Within hybrid DFT (HSE06), Cr on Al's site in α-Al2O3 [R-3c] (charge -2, spin 5/2, about C3 symmetry, nucleus: Cr with 3 O at 2.01 Å, part of the defect and with the most spin) (remark: transition-metal guests' couplings missed their lab check; the orbital term is left out, and may be large) is found to have a smallest-magnitude principal value of the ⁵³Cr hyperfine tensor of 14.3 MHz, a middle ⁵³Cr hyperfine tensor eigenvalue (ordered by absolute value) of 14.3 MHz, a ⁵³Cr A-tensor principal component of largest magnitude of 17.6 MHz and a core-polarization correction to the Fermi-contact hyperfine coupling of chromium-53 of 47.0 MHz.